| compound | symmetry | case | method | remark | result |
|---|---|---|---|---|---|
| MgPtPd2 | P4/mmm | Au_Pd, 1/16 substitution | r2SCAN+rVV10+SOC | - | density of states within about 0.4 eV of the Fermi energy 0.771 states/eV per atom |
| MgSc5Pt4 | P4/mmm | (101) facet, t_film = 9.8 Å | r²SCAN | - | average nearest-neighbor distance 2.713 Å; film thickness measured between the outermost atomic centers 9.312 Å; minimum nearest-neighbour distance 2.634 Å |
| Ti2InN | P63/mmc | Nb substituting for In, 1 in 8 | HSE06 | - | substitution energy E_sub 0.6 eV |
| In3Au3PdSn2 | P3m1 | V_In (q = 0) (6-fold site), 36-atom host supercell | PBEsol | - | density of states within about 0.4 eV of the Fermi energy 0.377 states/eV per atom |
| Sr2Pd5P2 | P4/mmm | neutral B interstitial, 36-atom cell | PBEsol | - | density of states within about 0.4 eV of the Fermi energy 0.318 states/eV per atom |
| BaTiV2O8 | C2/m | neutral vanadium on the Ti site, 48-atom host supercell | r2SCAN+D3(BJ) | - | total spin magnetic moment of the cell 1 μB; largest local magnetic moment (spin contribution) 0.798 μB |
| Ba2MgAl2As4 | C2/m | neutral As vacancy (3-fold site), 36-atom cell, from the pure elements | PBEsol+D3(BJ) | doubtful: it includes the strain energy of another functional's geometry | defect formation enthalpy ΔH_f 3.2 eV |
| Hf3Co2Cu3 | P31m | - | PBEsol | - | density of states within about 0.4 eV of the Fermi energy 0.768 states/eV per atom |
| CaScPt2Al | I-4m2 | (100) facet, t_film = 8.3 Å | r²SCAN | - | surface energy 1.2 J/m^2 |
| Ca2MnBr6 | C2/m | sheet, 1 layer | rVV10 | - | hole conductivity effective mass (directional harmonic mean) 1.192 m_0; largest local magnetic moment (spin contribution) 4.529 μB |
| PtNiCu3 | Imm2 | (010) surface, 3.5 Å film | r²SCAN | - | magnetic moment per atom 0.2 μ_B/atom |
| HfSeTe | C2/m | sheet, 1 layer | r²SCAN | - | conduction band minimum below the vacuum level 4.8 eV |
| Sc3FeC4 | Immm | (010) facet, t_film = 4.3 Å | r²SCAN | - | average nearest-neighbor distance 1.755 Å; film thickness measured between the outermost atomic centers 3.064 Å; minimum nearest-neighbour distance 1.321 Å |
| MgMnTeO6 | P312 | V_O (q = 0), pure-element reservoirs, 27-atom supercell | HSE06 | not the ground state; doubtful: it includes the strain energy of another functional's geometry | defect formation enthalpy ΔH_f 2.9 eV |
| Zr2Ta3Fe | R-3m | - | TPSS | - | density of states within about 0.4 eV of the Fermi energy 0.843 states/eV per atom |
| Cd4Zn2S3Te3 | P3m1 | - | HSE12 | - | calculated max. energy gap near E_F 1.270 eV; calculated energy of the lowest unoccupied state relative to the highest occupied state 1.270 eV |
| Sr5Si2As | Fmmm | - | PBEsol | - | density of states within about 0.4 eV of the Fermi energy 0.369 states/eV per atom |
| Fe2Co3Ge | P-3m1 | Ni_Fe (site 2 of 3), 1/12 substitution | mBEEF | - | density of states within about 0.4 eV of the Fermi energy 0.379 states/eV per atom; spin polarization near the Fermi level -16.20 %; total spin magnetic moment of the cell 61.38 μB; largest local magnetic moment (spin contribution) 3.068 μB |
| BaInP | Pnma | (100) facet, t_film = 11.4 Å | PBEsol | - | surface energy 0.8 J/m^2 |
| YScN2 | Cmmm | P_N (site 4 of 4), 1/24 substitution | r²SCAN | - | lattice parameter a 4.750 Å; length of lattice vector b 14.17 Å; cell length c 4.775 Å; average distance from the dopant site to its 6 nearest neighbors 2.534 Å; change in average atomic volume 2.366 % |
| Zr3AlC2 MAX phase | P63/mmc | - | GAM | - | density of states within about 0.4 eV of the Fermi energy 0.302 states/eV per atom |
| Ti2WCu | P4/mmm | Ti_Cu (q = 0), 32-atom host supercell | PBEsol | - | density of states within about 0.4 eV of the Fermi energy 1.008 states/eV per atom |
| ordered GaSe0.25S0.75 | C2/m | two-dimensional structure, 2L | r2SCAN+D3(BJ)-ATM | - | electron effective mass m* 0.23 m_0 |
| SrMgPdZn | R3m | - | r2SCAN+SOC | - | density of states within about 0.4 eV of the Fermi energy 0.473 states/eV per atom |